Calculated properties

According to r2SCAN with HSE06 band edges, antimony-site carbon in Ho1 Li3 Sb2 in P-3m1 (remark: 4f levels left out) has a trap level Et − Ev (0/−1) of 0.01 eV and a trap depth Ec − Et (0/−1) of 0.13 eV. According to DD-RSH-CAM, a missing oxygen atom in Al3 Ge2 O14 Sb1 Sr3 in P321 (Wyckoff 2d, x = 1/3, y = 2/3, z = 0.82) (remark: further charges may be stable) has a trap level Et − Ev (+2/0) of 3.95 eV and a trap depth Ec − Et (+2/0) of 3.65 eV.